Computed values

GGA-PBEsol run on intermetallic V2CoGa (Immm, No. 71), +2.25% shear strain between [001] and [010] finished: theoretical bandgap = 0.00 eV
GGA-PBEsol run on intermetallic Sc2Ni9Ga (P4/mmm, No. 123), +1.2% biaxial strain in the (001) plane finished: ε_⊥ (normal to the (001) plane) = -1.542 %